1. alpha-AlH3, at 3 GPa: LDA C33 148.3 GPa, C44 67.85 GPa, VRH Poisson's ratio 0.125, longitudinal acoustic velocity (polycrystalline average) 8.784 km s⁻¹, speed of sound (shear waves, polycrystal) 5.752 km s⁻¹, ΘD (elastic) 967.2 K